Computed values

Within rev-vdW-DF2//r2SCAN+rVV10, Ta(NtBu)(NEt2)3 adsorbed on 4H-SiC(0001), with one OH on each top Si atom (undissociated, 0.56 molecules/nm²) (remark: not checked against measurements; an idealized termination) is found to have an adsorption energy (negative if bound) of -0.82 eV.
Within r2SCAN+rVV10 with HSE06 band edges, interstitial Cl in GeAsSe in Pnna (in the growth that favours it most, with chemical potentials relative to the elements of -1.36 eV for Cl) (remark: a lower state may be missing; not converged with the cell's size; not checked against measurements) is found to have a formation energy with Fermi level at valence band top (charge +1) of 0.53 eV, a formation energy with Fermi level at valence band top (charge 0) of 1.93 eV, a formation energy with Fermi level at valence band top (charge -1) of 3.19 eV and a formation energy with Fermi level in mid gap of 1.67 eV.
An As_Al center in 2H-AlN (charge +1, spin 1/2, about Cs symmetry, nucleus: N with 3 Al at 1.88 to 1.91 Å and 1 As at 2.04 Å, with the most spin) was studied in r2SCAN on HSE06 geometries (remark: this charge is never the stable one; in a test radical the isotropic part was over 25% off the all-electron value), where its isotropic ¹⁴N hyperfine coupling a equals 83.6 MHz and its axial ¹⁴N hyperfine coupling b (A∥ = a + 2b) equals 12.9 MHz.
Within optB88-vdW//rev-vdW-DF2, the reaction CHCCHC* → CCHCC* + H* on Ir(211) (remark: the same calculation in rev-vdW-DF2 missed its lab check) is found to have an activation barrier from the adsorbed reactant of 1.13 eV.